gas-phase dissociation V(NtBu)Cl3 → V(NtBu)Cl2 + Cl by ωB97M-V//ωB97X-D3(BJ) (remark: not checked against measurements; the double hybrid and the other functionals disagree) => ΔE_diss(0 K) 3.27 eV